First-principles data

[rev-vdW-DF2] H2 adsorbed on Al/Rh-terminated RhAl(110) precovered with 13.8 H per nm², 1.01 nm² cell (remark: this method missed its lab check on clean surfaces): Ead (negative = bound) = -0.06 eV
[rev-vdW-DF2//r²SCAN+rVV10] SiMe3Cl adsorbed on α-cristobalite SiO2(101) with 4.9 OCH3 per nm², coverage 0.61 per nm², intact (remark: not checked against measurements; distant slab atoms move, so it may depend on the cell's size): energy of adsorption, negative when adsorption is favorable = -0.33 eV
[r²SCAN+rVV10//rev-vdW-DF2] N2H4 adsorbed on Ru(10-15) precovered with 1.8 (EtCp) per nm², 1.69 nm² cell (remark: the same calculation in rev-vdW-DF2 missed its lab check on clean surfaces): Ead (negative = bound) = -1.58 eV
[optB88-vdW//rev-vdW-DF2] CH3C(O)CHCCH2 adsorbed on Al/Ru-terminated RuAl(110) (remark: the same calculation in rev-vdW-DF2 missed its lab check): Ead (negative = bound) = -3.17 eV, formation energy E_f with respect to gaseous CH₄, H₂O and H₂ = 3.97 eV
[RPBE//rev-vdW-DF2] atomic Cl adsorbed on Si-terminated C54-TiSi2(111) precovered with 3.9 (Cp) per nm², 1.82 nm² cell (remark: the same calculation in rev-vdW-DF2 missed its lab check on clean surfaces; the surface itself rearranges; the layer has a lower arrangement that the search missed): Ead (negative = bound) = -2.70 eV
[RPBE-D3//r²SCAN+rVV10] SiMe4 adsorbed on bare monoclinic HfO2(001), coverage 0.95 per nm², intact (remark: not checked against measurements; the surface is metastable, as it has a lower form): energy of adsorption, negative when adsorption is favorable = -0.50 eV
[RPBE//rev-vdW-DF2] SiH₂I₂ on Si-terminated NiSi₂(111) with 7.8 Cl atoms per nm² preadsorbed, 1.15 nm² cell (remark: the same calculation in rev-vdW-DF2 missed its lab check on clean surfaces): Ead (negative = bound) = 0.16 eV, shift in adsorption energy vs. the clean surface (positive if weaker) = -0.09 eV
[RPBE//rev-vdW-DF2] SiH₂I₂* on Ni/Si-terminated NiSi(111) precovered with 8.6 CO/nm², 1.16 nm² cell (remark: the same calculation in rev-vdW-DF2 missed its lab check on clean surfaces; the surface itself rearranges; it may split as it lands): Ead (negative = bound) = 0.36 eV
[ωB97M-V//r²SCAN+rVV10] CF2 adsorbed on bare zinc-blende ZnS(110), coverage 0.82 per nm², intact (remark: the same calculation in r2SCAN+rVV10 missed its lab check; a bond of the surface opens): energy of adsorption, negative when adsorption is favorable = -0.72 eV
[RPBE-D3//r²SCAN+rVV10] W(CO)6 adsorbed on fluorinated rutile SnO2(110), with 4.7 terminal F and 4.7 bridging F per nm², coverage 0.78 per nm², intact (remark: not checked against measurements; the gap nearly closes, so it's sensitive to the cell and method; depends on the slab's thickness): energy of adsorption, negative when adsorption is favorable = -0.67 eV
[r²SCAN+rVV10//rev-vdW-DF2] AlH3(N(CH3)3) adsorbed on Mo(110) precovered with 3.6 N(CH3)2 per nm², 1.12 nm² cell (remark: the same calculation in rev-vdW-DF2 missed its lab check on clean surfaces; the layer rearranges into a higher form than its reference, and a lower one may exist; it may split as it lands): Ead (negative = bound) = -2.67 eV
[RPBE//rev-vdW-DF2] SiH₂I₂ on Si-terminated tetragonal MoSi₂(112) with 8.1 preadsorbed Cl atoms per nm², 1.24 nm² cell (remark: the same calculation in rev-vdW-DF2 missed its lab check on clean surfaces; the surface itself rearranges; the layer has a lower arrangement that the search missed; may include a further rebuilding of the surface): Ead (negative = bound) = 0.30 eV, shift in adsorption energy vs. the clean surface (positive if weaker) = 0.13 eV
[RPBE//rev-vdW-DF2] Si2Cl6 adsorbed on Si-terminated NbSi2(10-12) precovered with 6.5 CH3 per nm², 1.53 nm² cell (remark: the same calculation in rev-vdW-DF2 missed its lab check on clean surfaces; the surface itself rearranges; may include a further rebuilding of the surface): Ead (negative = bound) = 0.36 eV, shift in adsorption energy vs. the clean surface (positive if weaker) = -0.07 eV
[rev-vdW-DF2] N2 adsorbed on Ir(100) (remark: this method missed its lab check): Ead (negative = bound) = -0.70 eV, formation energy referenced to gas-phase NH₃ and H₂ = 0.99 eV
[r²SCAN+rVV10] CO on hydroxylated SrO-terminated tetragonal SrTiO₃(001) with 3.3 μ2-OH (Sr–OH–Sr) and 3.3 lattice OH per nm², coverage 0.83 per nm², intact (remark: not checked against measurements; the real surface's reconstruction is left out; the surface is metastable, as it has a lower form; a bond of the surface opens): energy of adsorption, negative when adsorption is favorable = -0.35 eV
[rev-vdW-DF2//r²SCAN+rVV10] EtOH adsorbed on bare anatase TiO2(001), coverage 0.78 per nm², intact (remark: the real surface's reconstruction is left out; the surface is metastable, as it has a lower form; at best metastable, as a reacted form is lower in r2SCAN+rVV10; a bond of the surface opens): energy of adsorption, negative when adsorption is favorable = -1.02 eV
[rev-vdW-DF2//r²SCAN+rVV10] Hf(NMe2)4 adsorbed on AlN(10-10), with one F on each top Al and one H on each top N, coverage 1.08 per nm², intact (remark: not checked against measurements): energy of adsorption, negative when adsorption is favorable = -0.62 eV
[ωB97M-V//r²SCAN+rVV10] adsorbed ZrCl₄ on clean GaSb(110), coverage 0.63 per nm², intact (remark: the same calculation in r2SCAN+rVV10 missed its lab check): energy of adsorption, negative when adsorption is favorable = -1.19 eV
[r²SCAN+rVV10] aniline adsorbed on fluorinated α-Al2O3(0001), with 5.1 terminal F and 5.1 bridging F per nm², coverage 0.73 per nm², intact (remark: not checked against measurements): energy of adsorption, negative when adsorption is favorable = -1.56 eV
[rev-vdW-DF2//r²SCAN+rVV10] Hf(NMe2)4 adsorbed on GaN(0001), with H on three in four of the top Ga atoms, coverage 0.95 per nm², intact (remark: not checked against measurements; the slab has an unscreened polarization field; a bond of the surface opens): energy of adsorption, negative when adsorption is favorable = -2.21 eV
[RPBE//rev-vdW-DF2] AlHCl₂/D0_23-ZrAl₃(110) (Al-terminated) (remark: the same calculation in rev-vdW-DF2 missed its lab check): Ead (negative = bound) = -1.50 eV, E_form (ref. Al(s), HCl(g), H₂(g)) = -3.12 eV
[r²SCAN+rVV10] Hf(NMe2)4/ZrN(100), bare surface, coverage 0.73 per nm², intact (remark: this method missed its lab check): energy of adsorption, negative when adsorption is favorable = -3.47 eV
[optB88-vdW//rev-vdW-DF2] SiHCl₃/iPr-amd-covered CoSi₂(111) (Si-terminated, 1.3 iPr-amd/nm²), 1.49 nm² cell, iPr-amd: N,N'-diisopropylacetamidinate (remark: the same calculation in rev-vdW-DF2 missed its lab check on clean surfaces): Ead (negative = bound) = -0.58 eV
[rev-vdW-DF2] SiH3CH3 adsorbed on Ru/Si-terminated CsCl-type RuSi(110) precovered with 14.4 Si per nm², 0.97 nm² cell (remark: this method missed its lab check on clean surfaces): Ead (negative = bound) = -0.30 eV
[optB88-vdW//rev-vdW-DF2] O₂ on MeCp-covered Rh(111) (MeCp coverage 1.9 nm⁻²), 1.57 nm² cell (remark: the same calculation in rev-vdW-DF2 missed its lab check on clean surfaces): Ead (negative = bound) = -1.96 eV
[RPBE-D3//r²SCAN+rVV10] SiH(NMe2)3 adsorbed on Si(111), with one Cl on each top Si atom, coverage 0.87 per nm², intact (remark: not checked against measurements; the gap nearly closes, so it's sensitive to the cell and method): energy of adsorption, negative when adsorption is favorable = -0.45 eV
[RPBE//rev-vdW-DF2] atomic F adsorbate on Si-terminated Mo₃Si(110) with a preadsorbed F density of 8.9 per nm², 1.35 nm² cell (remark: the same calculation in rev-vdW-DF2 missed its lab check on clean surfaces; the surface itself rearranges): Ead (negative = bound) = -4.27 eV, shift in adsorption energy vs. the clean surface (positive if weaker) = 0.42 eV
[r²SCAN+rVV10] SiH₂Cl₂ on hydroxylated monoclinic ZrO₂(001) with 7.5 bridging OH per nm², coverage 0.93 per nm², intact (remark: not checked against measurements; partly dissociated, with a bond stretched by over 18%): energy of adsorption, negative when adsorption is favorable = -1.92 eV